Simulation summary

chalcopyrite CaGeN2, Sb substitutional on Ge (Sb_Ge), substitution level 1/8 by PBEsol => cell length a 5.435 angstrom, unit-cell parameter c 7.303 angstrom, ⟨d⟩ from the doped site to its 4 NNs 2.121 angstrom, relative change in volume per atom 3.639 %
AlZnMn2 (space group P4/mmm, No. 123) by PBE => magnetic moment 1.3 μB per atom
In2Ga4P3Sb3 (space group Pmm2), neutral O interstitial, 24-atom cell by PBE+D4 => DOS within ~0.4 eV of EF 0.044 states/eV per atom
Sn4Ge2Se3Te3 (space group Pm, No. 6), Bi substitutional on Te (Bi_Te) (site 1 of 3), substitution level 1/6 by RPBE (remark: doubtful: it includes the strain energy of another functional's geometry) => substitutional energy 1.0 eV
RhTi2 (space group I4/mcm, No. 140), Ag substitutional on Rh (Ag_Rh), 25% Ag doping by AM05 => DOS within ~0.4 eV of EF 1.573 states/eV per atom
Ta2WMoP4 (space group Cm) by MACE-MPA-0 (machine-learned potential) => shear modulus (VRH average) 130.7 GPa, modulus of elasticity (Hill average) 328.3 GPa, Poisson's ratio νH in the Hill approximation 0.256
AlGaO3 (space group R-3, No. 148), (0001) face, t_film = 13.3 Å by PBE (remark: doubtful: it includes the strain energy of another functional's geometry) => surface energy 1.1 J/m^2
In8CuAu (space group C222, No. 21), (010) face, t_film = 18.3 Å by AM05 => vacuum work function 3.7 eV
MoTi11Zr3N15 (space group Cm, No. 8) by r2SCAN+SOC => DOS within ~0.4 eV of EF 0.391 states/eV per atom
ZrHfSr2O6 (space group I4/m, No. 87) by LAK => conduction-band effective mass 0.69 m_0
C, Si at a substitutional site (Si_C) in a sheet, 5.56% Si doping by PBE (remark: doubtful) => VBM depth below vacuum 4.1 eV
laitakarite (Bi4Se3) (space group R-3m, No. 166), neutral missing Bi atom (v_Bi) (next to 6 Se), 28-atom host supercell by PBE+D3(BJ) (remark: doubtful: the moment doesn't fit the electron count, so bands are partly filled on this k-mesh) => total spin magnetic moment of the cell 0.632 μB, maximum local spin moment 0.038 μB